Calculated properties

Q: What does r2SCAN meta-GGA give for Ag on Ga's site in luzonite Ga3AlAs4 (P-43m) (an ordered alloy)?
A: The Bader charge of the Ag atom (defect charge -1) is 0.09 e and the Bader charge of the Ag atom (defect charge -2) is 0.05 e.

Task: estimate the r2SCAN meta-GGA result for silver at an interstitial site in ZrHfO4 (P21, no. 4) (chemically ordered alloy) (remark: the guest may have taken a host atom's site; this charge state isn't settled).
Answer: Bader charge of the Ag atom (defect charge -3) -0.83 e

Task: estimate the r2SCAN meta-GGA result for a silver atom occupying an aluminum lattice site in monoclinic Al7ScN8 (Cm, no. 8) (chemically ordered alloy, 2a site, 4 N neighbors, mean bond length 1.91 Å) (remark: this charge state isn't settled).
Answer: Bader charge of the Ag atom (defect charge +2) 0.87 e

Q: What does r2SCAN meta-GGA give for a silver atom occupying a lithium lattice site in trigonal NbLiO3?
A: The Bader charge of the Ag atom (defect charge +4) is 1.57 e, the Bader charge of the Ag atom (defect charge +3) is 1.41 e, the Bader charge of the Ag atom (defect charge +1) is 1.03 e and the Bader charge of the Ag atom (defect charge 0) is 0.69 e.